Computed values

Formula, Symmetry, System, Method, Remark, Result
single Pt adatom on TiN(111) with 1 ML of O occupying the sites of the next N layer, -, -, transition-state theory on r2SCAN+rVV10, "this method missed its lab check on barriers; the adatom is metastable, as it's lower once it enters or rearranges the surface; an idealized termination", hop frequency per pathway in the easiest direction at 25 °C 2.6e+07 s⁻¹; hop frequency per pathway in the easiest direction at 100 °C 3.4e+08 s⁻¹; hop frequency per pathway in the easiest direction at 250 °C 6.4e+09 s⁻¹; hop frequency per pathway in the easiest direction at 400 °C 3.2e+10 s⁻¹
clean Ru(0001) surface, -, "inhibitor layer of C6H6 (bound by C6H6 → C6H6*), 1.57 nm² supercell", r2SCAN+rVV10, this method missed its lab check on layers' densities and losses, "saturation coverage, until sites run out or further molecules gain over 1.2 eV less than the first 2.5 molecules per nm²"
the gas-phase abstraction GeCl4 + H → GeCl3 + HCl, -, -, PBE0-D3(BJ)//ωB97X-D3(BJ), -, H(products) − H(reactants) at 298 K -47.4 kJ mol⁻¹
the gas-phase reaction RuF5 → RuF4 + F, -, -, PBE0-D3(BJ), not checked against measurements, BDE at 298 K 248.7 kJ mol⁻¹; ΔS_rxn at 298 K and 1 bar 142 J/(mol K)
short-circuited thin-film capacitor of (001)-oriented P4mm PbZr₀.₅Ti₀.₅O₃ contacted by the IrO₂ planes of two SrIrO₃(001) electrodes, -, "17 cation planes thick, ending in PbO, ordered alloy, cubic perovskite SrIrO3 strained to fit the film, abrupt single-domain model", r2SCAN+rVV10, not checked against measurements; sensitive to spin, electric displacement D at the film center 74.4 μC/cm2
zincite (ZnO), -, "complex of an In-for-Zn substitution and a Zn monovacancy, charge 0, spin 1/2, about C1 symmetry, nucleus: Zn with 4 O at 1.96 to 1.98 Å, 4.8 Å from the atom with the most spin", HSE06 hybrid DFT, the isotropic part lacks core polarization, a_iso(⁶⁷Zn) -1.60 MHz; axial hyperfine parameter b(⁶⁷Zn) (where A∥ = a + 2b) 0.31 MHz
an intermediate of the gas-phase protolysis RhF6 + HI → RhF5I + HF, -, "quartet, whose only reacting bonds are the old Rh-F and the new H-F", PBE0-D3(BJ)//ωB97X-D3(BJ), not checked against measurements, H − H(separated reactants) at 298 K -209.1 kJ mol⁻¹
low-cristobalite SiO₂(101) with 4.9 single silanol groups per square nanometre, -, "reaction O-SiMe2(NMe2)* → O-SiHMe2* + MeN=CH2 (β-hydride elimination; following O-H* + SiMe2(NMe2)2 → O-SiMe2(NMe2)* + HNMe2; the grafted Si is bonded to one O of the surface), 1.63 nm² surface cell", transition-state theory on ωB97M-V//r2SCAN+rVV10, not checked against measurements, log10(k/s⁻¹) at 100 °C -34.6; log10(k/s⁻¹) at 200 °C -24.4; log10(k/s⁻¹) at 300 °C -17.7; log10(k/s⁻¹) at 400 °C -13.0
"monolayer MoS2, after adsorbing 5.7 F per nm²", -, "reaction 1/2 F2(g) → F(surface), 1.40 nm² cell", rev-vdW-DF2//r2SCAN+rVV10, "not checked against measurements; a rebuilt layer, which a real surface needn't reach; its electronic state is in doubt", average reaction energy from zero to this coverage -1.79 eV; interval-averaged reaction energy (coverage from 2.9/nm² to the current coverage) -2.31 eV
ordered In₀.₁₂₅Al₀.₈₇₅N, Cm, "Mg interstitial defect, ordered alloy, elemental reference states for all atomic chemical potentials", HSE06 hybrid DFT, a lower state may be missing; not checked against measurements, midgap formation energy 2.59 eV; defect charge state q (E_F at midgap) 2 e; formation energy at the VBM for charge state +2 -1.96 eV
a-In-Zn-O (cation ratio In:Zn = 1:1), -, "O atom (bonded to 2 In and 2 Zn at 1.95 to 2.49 Å), defect-free, melt-quenched sample 4", r2SCAN meta-GGA, such values missed their lab check; a learned potential made the glass, oxygen-17 quadrupolar coupling C_Q -2.98 MHz; electric field gradient asymmetry parameter 0.82
"polar orthorhombic (space group No. 29, Pca2_1) Hf₀.₅Zr₀.₅O₂ containing W on 12.5% of cation sites and compensating cation-site vacancies on 6.25% of cation sites", -, "fully relaxed Zr₁₄Hf₁₂W₄O₆₄ supercell, one special quasi-random structure", r2SCAN+rVV10, the polar phase is strongly distorted, "CN_eff(W) 5.5; d_mean(W), bond length 1.898 Å; CN_eff(Hf) 6.2; d_mean(Hf), bond length 2.109 Å; CN_eff(Zr) 6.1; d_mean(Zr), bond length 2.117 Å"
reaction Rh(C2H4)2(Cp)* + O* → Rh(cyclo[CCHCHCHCH])(C2H4)2* + OH* on Rh(111) precovered with 5.1 O per nm², -, surface cell area 1.57 nm², harmonic transition-state theory on rev-vdW-DF2, "this method missed its lab check on clean surfaces' barriers; may be too fast, as any rise to the separated fragments isn't counted", "log10 of the forward rate constant in s⁻¹ at 200 °C, per site at unit coverages 3.0; log10 of the forward rate constant in s⁻¹ at 300 °C, per site at unit coverages 4.7; log10 of the forward rate constant in s⁻¹ at 400 °C, per site at unit coverages 5.9"
Al, Fm-3m, "brittle cleavage on a (111) plane containing an interstitial hydrogen layer, H areal density 14.52 nm⁻², i.e. 1 per 2D primitive cell, uncharged cell, interlayer spacing 2.30 Å at the cut", RPBE on rescaled r2SCAN geometries, the guests by themselves already part the crystal, "change in relaxed work of separation per H atom (bulk-to-surface segregation energy, negative if embrittling) -0.30 eV; relative change in relaxed work of separation with respect to the pure crystal -44.6 %"
"hydrogenated amorphous carbon (a-C:H, 36 at.% H, C₉₆H₅₄ cell)", -, "one HCl molecule, energetically preferred site in one glass model, centered 2.35 Å from the nearest atom of the unperturbed network, closest approach H–H at 2.25 Å", rev-vdW-DF2 on r2SCAN+rVV10 geometries, "not checked against measurements; the glass is a bond-switching model; for the intact gas, which may also react with the glass", "solution energy (relative to the free gas, negative if bound) -0.25 eV"
splitting of surface-bound C₆H₆ into surface-bound cyclo[CCHCHCHCHCH] and one H adatom on the (110) face of tungsten, -, -, rev-vdW-DF2, -, TS C···H distance (bond cleavage) 1.68 Å; magnitude of the TS imaginary frequency with the slab atoms held fixed 1077 cm⁻¹; net adsorbate charge at the transition state from Bader analysis -1.19 e; ΔZPE‡ (forward) -0.17 eV